Task: estimate the MACE-MPA-0 (machine-learned potential) result for ordered ReW₀.₅Mo₀.₅O₆ in P4mm, #99 (remark: doubtful: the cell and its end members may not have kept one structure).
Answer: energy of mixing from W3MoO12 and Re3MoO12 in the P4mm structure 4.142 meV/atom

Q: What does DFT-PBE give for Mo1 O12 Re1 W2 in P4mm, #99 (remark: doubtful: the cell and its end members may not have kept one structure)?
A: The energy of mixing from W3MoO12 and Re3MoO12 in the P4mm structure is 11.76 meV/atom.